| formula | symmetry | theory | remark | ω_max(Γ) [cm^-1] |
|---|---|---|---|---|
| ordered Ba₀.₅Sr₀.₅ZrO₃ | Amm2, No. 38 | DFT (PBEsol) | without LO-TO splitting | 754 |